DFT results

CoRu3Y2Si4 [P-4m2], neutral yttrium self-interstitial, vs. pure elements, 30 atoms/cell by r2SCAN → formation energy 5.79 eV
R-phase FeBiO3, beryllium substituting for bismuth, on 1 of 8 sublattice sites by PBEsol → net spin moment of the cell 0.978 μB, largest spin moment on one atom 3.342 μB
cubic UO2, chlorine substituting for oxygen, on 1 of 16 sublattice sites by v2-sregTM (remark: doubtful) → density of states within about 0.4 eV of the Fermi level 1.284 states/eV per atom, spin polarisation near the Fermi level 92.34 %
MoTiW2S8 [P3m1], neutral tungsten antisite on the titanium site, 48-atom supercell by LDA → density of states within about 0.4 eV of the Fermi level 0.177 states/eV per atom
GaSc3O6 [Cmc21], neutral oxygen vacancy (site 1 of 4), vs. pure elements, 40 atoms/cell by r2SCAN → formation energy 4.91 eV
GaCuPd6 [P4/mmm], neutral palladium antisite on the gallium site, vs. pure elements, 32 atoms/cell by r2SCAN → formation energy 1.46 eV
V5S8 [C2/m], tellurium substituting for sulfur (site 2 of 3), on 1 of 16 sublattice sites by r2SCAN (remark: doubtful: the cells may be in different spin or electronic states, so their differences needn't come from the stated change) → substitution energy 1.34 eV
ZnZr2HfP [Cmc21] by PET-OMAD-S (machine-learned potential) → shear modulus (Hill average) 41.83 GPa, Young's modulus (Hill average) 111.5 GPa, highest zone-centre vibration of the computed cell 441.4 cm⁻¹, energy of mixing from Zr3ZnP and Hf3ZnP in the Cmcm structure -4.396 meV/atom, Poisson's ratio (Hill average) 0.332, longitudinal speed of sound in a polycrystal 4.593 km/s
ZrAuZn2 [F-43m] by HSE06 → density of states within about 0.4 eV of the Fermi level 0.286 states/eV per atom
SnGe3STe3 [Pm], selenium substituting for tellurium (next to 6 Ge), on 1 of 12 sublattice sites by PBEsol → calculated gap between filled and empty levels 0.000 eV
Cu3YMg3 (0001) surface [P63/m], thickness t = 6.5 Å by HSE06 → work function 3.62 eV
SrPdSb [P63/mmc], (11-20) surface, 9.0 Å film by PET-OMat-S (machine-learned potential) → surface energy 0.78 J/m²
HfSe3 [P21/m], niobium substituting for hafnium, on 1 of 8 sublattice sites by rVV10 → lattice constant a 5.408 Å, lattice constant b 3.747 Å, lattice constant c 9.498 Å, mean distance from the doped site to its 8 nearest neighbours 2.747 Å, change in volume per atom -2.010 %
PdCs2Sb2 [C2/c], silver substituting for palladium, on 1 of 6 sublattice sites by TM → calculated widest gap near the Fermi level 0.654 eV, calculated gap between filled and empty levels 0.000 eV
PtHf3Se8 [C2/m] by PBEsol → calculated widest gap near the Fermi level 0.286 eV, calculated gap between filled and empty levels 0.286 eV
InCuAu2 (100) surface [I4/mmm], thickness t = 4.2 Å by r2SCAN → density of states within about 0.2 eV of the Fermi level 0.395 states/eV per atom
GeSSe, two-dimensional (2D) nanosheet by optB88-vdW → calculated widest gap near the Fermi level 0.476 eV, calculated gap between filled and empty levels 0.476 eV
Al4In2N3P3 [Cm], selenium substituting for phosphorus (next to 2 Al and 2 In), with 16.7% selenium by HISS → density of states within about 0.4 eV of the Fermi level 0.119 states/eV per atom
V3S2 [I4/mmm], two-dimensional (2D) nanosheet, 1-layer slab by rVV10 → cleavage energy 0.55 J/m²
Al5Ga3N7P [P3m1] by PBEsol → lattice constant a 3.202 Å, lattice constant c 21.19 Å
CoIr3 (100) surface [Imm2], thickness t = 6.7 Å by r2SCAN → density of states within about 0.2 eV of the Fermi level 1.134 states/eV per atom, spin polarisation near the Fermi level -16.99 %, largest spin moment on one atom 2.269 μB
AgPd8Fe2, (100) thin film, thickness ≈ 13 Å, indices referred to the ordered cell by PBEsol → calculated band gap 0.00 eV
Ge2SbS3 [P-1], neutral antimony vacancy, 36-atom supercell by r2SCAN+SOC → density of states within about 0.4 eV of the Fermi level 0.199 states/eV per atom
LiAlP2S6, Se substituting for P in a sheet, 1 in 8 by MS0 (remark: doubtful) → electron affinity 4.72 eV
Cd2ZnS2Se [Cm], neutral Se vacancy (site 2 of 2), 24-atom cell, from the pure elements by WC (remark: doubtful: it includes the strain energy of another functional's geometry) → formation energy 2.62 eV
PtSn3S7Te [R3m], niobium substituting for platinum, on 1 of 4 sublattice sites by r2SCAN → lattice constant a 7.583 Å, lattice constant c 17.73 Å, mean distance from the doped site to its 6 nearest neighbours 2.510 Å, change in volume per atom 0.325 %
Co2CaSiP [I4mm], neutral silicon vacancy, 25-atom supercell by r2SCAN → mean outward shift of the defect site's first shell of neighbours 0.098 Å, largest shift of a host atom 0.134 Å
In7Pt3 [Im-3m], aluminum substituting for platinum, on 1 of 12 sublattice sites by r2SCAN+rVV10 → density of states within about 0.4 eV of the Fermi level 0.203 states/eV per atom
Hg5ZnCd2S2Te6 [Cm] by PBEsol → formation energy -0.25 eV per atom
Bi2Mg2Sr [P-1], calcium substituting for strontium, on 1 of 5 sublattice sites by r2SCAN → lattice constant a 4.684 Å, lattice constant b 4.686 Å, lattice constant c 7.548 Å, mean distance from the doped site to its 6 nearest neighbours 3.511 Å, change in volume per atom -0.830 %
AuSnBi2 [Pmmn], (100) surface, 3.9 Å film by PBEsol → surface energy 0.46 J/m²
Ba4PoI4 [C2/m] by WC → density of states within about 0.4 eV of the Fermi level 0.541 states/eV per atom